Calculated properties

| formula | case | method | remark | energy above the wurtzite phase [meV per formula unit] |
|---|---|---|---|---|
| rock-salt ZnO doped with 33.3 at.% Ca (cation basis) | fully relaxed Zn32Ca16O48 supercell, one special quasi-random structure | HSE06 on r2SCAN+rVV10 geometries | the same calculation in r2SCAN+rVV10 missed its lab check | 109.1 |
| rock-salt Al0.67Sc0.33N doped with 25 at.% Ga (cation basis) | fully relaxed Al20Sc16Ga12N48 supercell, one special quasi-random structure | r2SCAN meta-GGA | the same calculation in r2SCAN+rVV10 missed its lab check | 258.3 |
| rock-salt AlN doped with 4.17 at.% B (cation basis) | fully relaxed Al46B2N48 supercell, one special quasi-random structure | DFT (PBEsol) | the same calculation in r2SCAN+rVV10 missed its lab check | 264.4 |
| rock-salt AlN doped with 8.33 at.% Ga (cation basis) | fully relaxed Al44Ga4N48 supercell, one special quasi-random structure | DFT-LDA | the same calculation in r2SCAN+rVV10 missed its lab check | 265.4 |
| rock-salt GaN doped with 8.33 at.% Y (cation basis) | fully relaxed Ga44Y4N48 supercell, one special quasi-random structure | DFT (PBEsol) | the same calculation in r2SCAN+rVV10 missed its lab check | 707.4 |
| rock-salt AlN doped with 33.3 at.% Sc (cation basis) | fully relaxed Al32Sc16N48 supercell, one special quasi-random structure | DFT (PBEsol) | the same calculation in r2SCAN+rVV10 missed its lab check | -21.9 |
| AlN with dual cation substitution by Zn (8.33%) and Hf (8.33%) in the layered-hexagonal (h-BN-type) phase, layers held planar | fully relaxed Al40Zn4Hf4N48 supercell, one special quasi-random structure | r2SCAN+rVV10 | not checked against measurements | 185.8 |
| B3-type AlN with Nd at 8.33% cation-site occupancy | fully relaxed Al44Nd4N48 supercell, one special quasi-random structure | r2SCAN meta-GGA | not checked against measurements | 49.8 |
| zinc blende AlN with Ca on 8.33% of the cation sites and O on 8.33% of the anion sites | stress-free, one quasi-random Al44Ca4N44O4 cell | DFT-LDA | not checked against measurements | 45.1 |
| layered hexagonal (held flat) AlN with Hf on 4.17% of the cation sites and C on 4.17% of the anion sites | stress-free, one quasi-random Al46Hf2C2N46 cell | r2SCAN meta-GGA | not checked against measurements | 208.2 |
| layered hexagonal phase of Al0.75Sc0.25N with germanium on 12.5% of the cation sites and a compensating cation-vacancy concentration of 4.17% of those sites, constrained to stay flat | fully relaxed Al28Sc12Ge6N48 supercell, one special quasi-random structure | DFT (PBEsol) | not checked against measurements | 116.4 |
| ZB GaN containing 4.17% magnesium and 4.17% hafnium (cation basis) | fully relaxed Ga44Mg2Hf2N48 supercell, one special quasi-random structure | r2SCAN meta-GGA | not checked against measurements | 28.2 |
| rock-salt GaN doped with 50 at.% Sc (cation basis) | fully relaxed Ga24Sc24N48 supercell, one special quasi-random structure | DFT (PBEsol) | the same calculation in r2SCAN+rVV10 missed its lab check | 59.1 |
| ZB AlN containing 16.7% magnesium and 16.7% titanium (cation basis) | fully relaxed Al32Mg8Ti8N48 supercell, one special quasi-random structure | r2SCAN meta-GGA | not checked against measurements | 48.0 |
| zinc blende Zn0.67Mg0.33O with uncompensated vacancies on 2.08% of the O sites | stress-free, one quasi-random Zn32Mg16O47 cell | r2SCAN+rVV10 | not checked against measurements | 26.7 |
| rock-salt AlN doped with 8.33 at.% Dy (cation basis) | fully relaxed Al44Dy4N48 supercell, one special quasi-random structure | DFT-LDA | the same calculation in r2SCAN+rVV10 missed its lab check | 243.4 |